DFT results

- carbon (Fd-3m, no. 227), point defect Pt_C, charge q = -2, electron spin 1, symmetry ≈ C_3v: PBEsol on HSE06 geometries (remark: the ground state is unsure) N↑ − N↓ summed over all C atoms 1.46 electrons, N↑ − N↓ summed over all Pt atoms 0.54 electrons
- 4H-silicon carbide, point defect Nb_Si, 4H host, S = 1/2 center on the quasi-cubic silicon lattice site, net charge 0, near-C1 geometry: r²SCAN on HSE06 geometries (remark: not fully relaxed) N↑ − N↓ summed over all C atoms 0.16 electrons, N↑ − N↓ summed over all Nb atoms 0.67 electrons, N↑ − N↓ summed over all Si atoms 0.18 electrons